Computed values

Fe2Co4Zn2C (space group I4/mmm, No. 139)
functional: r2SCAN + spin-orbit coupling
magnetocrystalline anisotropy coefficient: 0.21 MJ/m³
magnetocrystalline anisotropy energy: 0.021 meV per magnetic atom
μ₀H_a: 0.44 T
dimensionless magnetic hardness (κ): 0.43
theoretical (BH)_max: 260 kJ/m³

VFePt3 (space group C2/c)
functional: r2SCAN + spin-orbit coupling
magnetocrystalline anisotropy coefficient: 4.21 MJ/m³
magnetocrystalline anisotropy energy: 0.94 meV per magnetic atom
μ₀H_a: 28 T
dimensionless magnetic hardness (κ): 6.03
theoretical (BH)_max: 29 kJ/m³

YMn6Co6 (space group Immm, No. 71)
functional: r2SCAN + spin-orbit coupling
magnetocrystalline anisotropy coefficient: 0.18 MJ/m³
magnetocrystalline anisotropy energy: 0.016 meV per magnetic atom
μ₀H_a: 0.47 T
dimensionless magnetic hardness (κ): 0.50

Fe6CoIr (space group Cmmm, No. 65)
functional: r2SCAN + spin-orbit coupling
magnetocrystalline anisotropy coefficient: 0.91 MJ/m³
magnetocrystalline anisotropy energy: 0.078 meV per magnetic atom
μ₀H_a: 0.99 T
dimensionless magnetic hardness (κ): 0.46
theoretical (BH)_max: 1038 kJ/m³